Task: estimate the DFT-PBEsol result for CoPd3Ni4 (#123).
Answer: net spin moment 0.68 μB per atom

Q: What does PET-OMat-S (machine-learned potential) give for Y2LaCu (P4mm)?
A: The formation energy per atom is -0.07 eV per atom.

Q: What does SevenNet-0 (machine-learned potential) give for MoPd4 (#166) (-0.75% equibiaxial strain in (0001))?
A: The average volume per atom is 15.3 A^3/atom.

Task: estimate the WC result for LiSrCuF6 (#149) (uniaxial strain ε = +0.75% along [1-100]).
Answer: maximum atom-resolved spin moment 1.114 Bohr magnetons

Task: estimate the DFT-r2SCAN result for TaPd5 (Cmmm).
Answer: formation energy per atom -0.41 eV per atom

Task: estimate the vdW-DF2 result for BeHg4Se5 (#82).
Answer: Hill shear modulus 13.61 GPa, Hill Young's modulus EH 36.46 GPa, single-crystal elastic constant C11 51.92 GPa, single-crystal elastic constant C12 27.66 GPa, single-crystal elastic constant C13 32.98 GPa and single-crystal elastic constant C33 49.97 GPa

Q: What does DFT (LDA) give for SrMgTe2 (#166) (constrained to the CaMgTe2 lattice)?
A: The calculated minimum direct energy gap is 2.472 eV.

Task: estimate the revTPSS result for sulphuryl chloride (SO2Cl2) (#43) (at p = 4 GPa).
Answer: calculated minimum direct energy gap 4.206 eV

Task: estimate the PET-MAD-S 1.6 (machine-learned potential) result for HfNb3PtIn (#1).
Answer: average volume per atom 18.4 A^3/atom

Experimentally, CsLuO2 (phase not stated) has a density of 7.8 g/cm³.
Task: estimate the DFT-r2SCAN result for CsLuO2 (#194).
Answer: volumetric mass density 7.995 g/cc, ⟨dNN⟩ 2.474 Å, lattice parameter a 3.462 Å, lattice constant c 13.60 Å and average nearest-neighbor distance at the 6-coordinate Cs site 3.045 Å

Experiment gives CdIn2O4 (Fd-3m) a = 9.165 Å (spinel) and a density of 6.92 g/cm³ (spinel, powder).
Q: What does DFT-r2SCAN give for spinel CdIn2O4 (Fd-3m)?
A: The lattice parameter a is 9.201 Å, the volumetric mass density is 6.925 g/cc, the ⟨dNN⟩ is 2.188 Å and the In–neighbour distance averaged over the 6 closest atoms is 2.186 Å.

Q: What does DFT-r2SCAN give for Mg2TiGeO6 (#146)?
A: The volumetric mass density is 4.418 g/cc, the ⟨dNN⟩ is 1.903 Å, the lattice parameter a is 5.009 Å, the lattice constant c is 13.75 Å, the Ti–neighbour distance averaged over the 6 closest atoms is 1.978 Å and the Ge–neighbour distance averaged over the 6 closest atoms is 1.917 Å.

Task: estimate the SevenNet-0+D3(BJ) (machine-learned potential) result for ZrSb2O6F2 (#164) (remark: without LO-TO splitting).
Answer: highest phonon wavenumber at q = 0 (without LO–TO splitting) 893 cm^-1

Task: estimate the DFT (LDA) result for YSeF (P63/mmc).
Answer: calculated Eg 1.55 eV

Task: estimate the DFT-HSE06 result for Ca2ScO3Cl (P4/nmm).
Answer: calculated Eg 5.36 eV

Task: estimate the DFT-PBEsol result for RuTeF (P3m1) (remark: doubtful: the run may have ended in a false, metastable or unconverged electronic or spin state).
Answer: net spin moment 0.00 μB per atom

Q: What does DFT-PBEsol give for MgCd4S5 (#160) (-3.6% equibiaxial strain in (11-20))?
A: The calculated Eg is 1.20 eV.

Task: estimate the DFT-PBEsol result for ScCu2NiB (P4/mmm).
Answer: compression modulus 155 GPa

Task: estimate the DFT-r2SCAN result for Ga5As2Sb3 (#160).
Answer: wavenumber of the lowest-lying optical phonon at the Brillouin zone centre (negative if imaginary) 37.05 cm^-1, κl,avg (300 K) 19.68 W/(m·K), κL (⊥ c, 300 K) 21.98 W/(m·K) and average lattice thermal conductivity of the isotopically pure crystal at room temperature 20.09 W/(m·K)

Task: estimate the MACE-MPA-0 (machine-learned potential) result for Be2Cd2ZnHgS6 (#8) (shear strain of +1.5% between the [100] and [010] directions).
Answer: energy difference ΔE with respect to the unstrained lattice 0.208 meV per atom and shear stress σs 0.209 GPa

Q: What does SOGGA give for KAgCaSeS (#2)?
A: The average volume per atom is 29.0 A^3/atom.

Q: What does DFT-r2SCAN give for PbCd2S3 (#44)?
A: The mean clamped-ion dielectric constant is 5.830 and the direction-averaged n(0) is 2.415.

Q: What does r2SCAN+D3(BJ) give for Bi2Br4ICl (#8) (remark: doubtful)?
A: The direction-averaged hole mass mh (harmonic mean) is 2.070 m_e.

Task: estimate the DFT-r2SCAN result for BaCa2Br6 (#162) (uniaxial strain ε = +1.2% along [0001]).
Answer: average volume per atom 37.1 A^3/atom

Q: What does HSEsol give for AsNO (I212121)?
A: The calculated minimum direct energy gap is 4.747 eV.

Q: What does DFT-r2SCAN give for BaRuNiGe2 (I-4m2)?
A: The c-axis resistivity–mean free path product is 22.84 10⁻¹⁶ Ω m².

Task: estimate the MACE-MPA-0 (machine-learned potential) result for Ga4SeSTe4 (#1).
Answer: compression modulus 24 GPa

Q: What does r2SCAN+D3(BJ) give for TiSn3S6Te2 (#156) (uniaxial strain ε = -3% along [11-20])?
A: The average volume per atom is 23.9 A^3/atom.

Q: What does DFT (LDA) give for Ti3Ir2Pt (#123)?
A: The density of states within about 0.2 eV of the Fermi energy is 1.003 states/eV per atom.

Q: What does DFT-r2SCAN give for Au2CuZn4 (R-3m)?
A: The formation energy per atom is -0.17 eV per atom.

Q: What does LDA+U give for Ba2AgO2F (#166)?
A: The compression modulus is 59 GPa.

Task: estimate the DFT-HSE06 result for LiGaSSe (#24).
Answer: calculated minimum direct energy gap 3.698 eV and direction-averaged hole mass mh (harmonic mean) 0.570 m_e